{"formula": "Cl2N2O4PdRb2", "sg": "Cmce", "case": "neutral Cu interstitial, 44-atom supercell", "xc": "RS-DDH", "theoretical gap between the highest occupied and lowest unoccupied levels [eV]": 2.166, "total spin moment ms of the cell [Bohr magnetons]": 1, "largest local magnetic moment (spin contribution) [Bohr magnetons]": 0.313}
{"formula": "bridgmanite (MgSiO3)", "sg": "Pnma", "case": "As substituting for O (4-fold site), 1 in 24", "xc": "DD-PBE0", "theoretical gap between the highest occupied and lowest unoccupied levels [eV]": 3.275, "total spin moment ms of the cell [Bohr magnetons]": 1, "largest local magnetic moment (spin contribution) [Bohr magnetons]": 0.399}
{"formula": "GaIn6P6Sb", "sg": "Cm", "case": "neutral Ga antisite on the In site (site 2 of 6), 42-atom supercell", "xc": "WC", "theoretical gap between the highest occupied and lowest unoccupied levels [eV]": 0.000}
{"formula": "GaIn2Sb3", "sg": "P3m1", "xc": "DFT-r2SCAN", "theoretical gap between the highest occupied and lowest unoccupied levels [eV]": 0.000}
{"formula": "AgPS4", "sg": "P-1", "case": "neutral Ag-site vacancy (site 2 of 2), 36-atom supercell", "xc": "HISS", "theoretical gap between the highest occupied and lowest unoccupied levels [eV]": 1.524, "total spin moment ms of the cell [Bohr magnetons]": 1, "largest local magnetic moment (spin contribution) [Bohr magnetons]": 0.263}
{"formula": "N4Ta3V", "sg": "P-6m2", "case": "neutral vanadium antisite on the Ta site (site 2 of 2), 32-atom supercell", "xc": "r2SCAN+rVV10", "theoretical gap between the highest occupied and lowest unoccupied levels [eV]": 0.000}
{"formula": "orthorhombic N2SiZn", "sg": "Pna2_1", "case": "Pt on the Zn site, 1 in every 8 substituted", "xc": "DFT-r2SCAN", "theoretical gap between the highest occupied and lowest unoccupied levels [eV]": 0.726}
{"formula": "vysotskite (PdS)", "sg": "P4_2/m", "xc": "BLYP", "theoretical gap between the highest occupied and lowest unoccupied levels [eV]": 0.000}
{"formula": "stannite Cu2HgGeS4", "sg": "I-42m", "xc": "TM", "theoretical gap between the highest occupied and lowest unoccupied levels [eV]": 0.166}
{"formula": "GaIn6Sb7", "sg": "P1", "case": "neutral Ga antisite on the Sb site (site 7 of 7), 28-atom supercell", "xc": "DFT-PBEsol", "theoretical gap between the highest occupied and lowest unoccupied levels [eV]": 0.000}
{"formula": "gamma-O7Si2Y2", "sg": "P2_1/c", "case": "Ti on the Y site, 1 in every 8 substituted", "xc": "DD-r2SCANH", "theoretical gap between the highest occupied and lowest unoccupied levels [eV]": 5.652, "total spin moment ms of the cell [Bohr magnetons]": 1, "largest local magnetic moment (spin contribution) [Bohr magnetons]": 0.813}
{"formula": "cinnabar-type HgTe", "case": "Bi on the Hg site, 1 in every 12 substituted", "xc": "DFT-HSE06", "theoretical gap between the highest occupied and lowest unoccupied levels [eV]": 0.000}
{"formula": "As4Ga3In4Sb3", "sg": "R3m", "case": "Te on the As site (next to 4 Ga), 25% Te-doped", "xc": "r2SCAN+SOC", "theoretical gap between the highest occupied and lowest unoccupied levels [eV]": 0.000}
{"formula": "chalcopyrite CdSiAs2", "sg": "I-42d", "case": "Rh substituting for Cd, 1 in 8", "xc": "DFT-HSE06", "theoretical gap between the highest occupied and lowest unoccupied levels [eV]": 0.000}
{"formula": "D019 AlTi3", "xc": "MS-PBEl", "theoretical gap between the highest occupied and lowest unoccupied levels [eV]": 0.000}
{"formula": "AlIn5P4Sb2", "sg": "P3m1", "case": "neutral P-site vacancy (site 1 of 4), 36-atom supercell", "xc": "DFT-PBEsol", "theoretical gap between the highest occupied and lowest unoccupied levels [eV]": 0.000}
{"formula": "GaInSe3TeZn", "sg": "P1", "case": "neutral Ga antisite on the Te site, 35-atom supercell", "xc": "DFT-HSE06", "theoretical gap between the highest occupied and lowest unoccupied levels [eV]": 0.793, "total spin moment ms of the cell [Bohr magnetons]": 1, "largest local magnetic moment (spin contribution) [Bohr magnetons]": 0.163}
{"formula": "AsIn", "xc": "AM05", "theoretical gap between the highest occupied and lowest unoccupied levels [eV]": 0.000}
{"formula": "AgNCO", "sg": "P21/m", "case": "As substituting for O, 1 in 8", "xc": "DSH", "theoretical gap between the highest occupied and lowest unoccupied levels [eV]": 1.484, "total spin moment ms of the cell [Bohr magnetons]": 1, "largest local magnetic moment (spin contribution) [Bohr magnetons]": 0.145}
{"formula": "Ge2SiSn", "sg": "P3m1", "xc": "DFT-HSE06", "theoretical gap between the highest occupied and lowest unoccupied levels [eV]": 0.072}
{"formula": "CdLiRbS2", "sg": "I-4m2", "case": "Pd on the Li site, 1 in every 5 substituted", "xc": "HSE12", "theoretical gap between the highest occupied and lowest unoccupied levels [eV]": 1.681, "total spin moment ms of the cell [Bohr magnetons]": 1, "largest local magnetic moment (spin contribution) [Bohr magnetons]": 0.613}
{"formula": "AlAs4In5P2", "sg": "P3m1", "case": "Ti on the In site (site 2 of 5), 20% Ti-doped", "xc": "HSE12s", "theoretical gap between the highest occupied and lowest unoccupied levels [eV]": 0.000, "total spin moment ms of the cell [Bohr magnetons]": 1, "largest local magnetic moment (spin contribution) [Bohr magnetons]": 0.994}
{"formula": "AgInSe2", "sg": "R-3m", "case": "Ta on the Ag site, 1 in every 13 substituted", "xc": "DFT-PBEsol", "theoretical gap between the highest occupied and lowest unoccupied levels [eV]": 0.000}
{"formula": "As2Cs2Ge", "sg": "Ibam", "case": "neutral Ge antisite on the As site, 30-atom supercell", "xc": "DFT-PBEsol", "theoretical gap between the highest occupied and lowest unoccupied levels [eV]": 0.160}
{"formula": "CaPd3S4", "sg": "Pm-3n", "case": "neutral Ca-site vacancy, 32-atom supercell", "xc": "r2SCAN-L", "remark": "doubtful: the moment doesn't fit the electron count, so bands are partly filled on this k-mesh", "theoretical gap between the highest occupied and lowest unoccupied levels [eV]": 0.000}
{"formula": "CaO4Sb", "sg": "P-1", "case": "F on the O site (site 2 of 4), 1 in every 16 substituted", "xc": "DD-PBE0", "theoretical gap between the highest occupied and lowest unoccupied levels [eV]": 2.580, "total spin moment ms of the cell [Bohr magnetons]": 1, "largest local magnetic moment (spin contribution) [Bohr magnetons]": 0.361}
{"formula": "AsBiNiO5", "sg": "P-1", "case": "neutral Bi-site vacancy, 32-atom supercell", "xc": "DD-r2SCANH", "theoretical gap between the highest occupied and lowest unoccupied levels [eV]": 1.637, "total spin moment ms of the cell [Bohr magnetons]": 5, "largest local magnetic moment (spin contribution) [Bohr magnetons]": 1.727}
{"formula": "Co3CuMg2O8", "sg": "R3m", "case": "Rh on the Co site, 1 in every 6 substituted", "xc": "DFT-PBEsol", "theoretical gap between the highest occupied and lowest unoccupied levels [eV]": 0.000}
{"formula": "Cd3HgS3Te", "sg": "Pmm2", "case": "Bi on the S site (site 2 of 3), 1 in every 12 substituted", "xc": "DFT-r2SCAN", "theoretical gap between the highest occupied and lowest unoccupied levels [eV]": 0.000}
{"formula": "As2GaIn2P", "sg": "P3m1", "case": "Pb on the In site (site 3 of 4), 1 in every 12 substituted", "xc": "DFT-r2SCAN", "theoretical gap between the highest occupied and lowest unoccupied levels [eV]": 0.000}
{"formula": "NaCl-type SeSn", "case": "Ru on the Sn site, 1 in every 16 substituted", "xc": "MGGAC", "theoretical gap between the highest occupied and lowest unoccupied levels [eV]": 0.107}
{"formula": "Al4Ga4N7P", "sg": "Pm", "xc": "PBEsol0", "theoretical gap between the highest occupied and lowest unoccupied levels [eV]": 1.363}